DFT results

compound, system, method, remark, net charge of the adsorbed species by Bader partitioning [e], ΔΦ [eV], size of the Hirshfeld-partitioned spin moment on the adsorbed species [Bohr magnetons]
"Ru(acac)3 adsorbed on W(110), with half a layer of O in threefold hollows (2×1)", "coverage 0.59 per nm², intact", r²SCAN+rVV10, "partly dissociated, with a bond stretched by over 18%", -0.45, -1.69, 0.00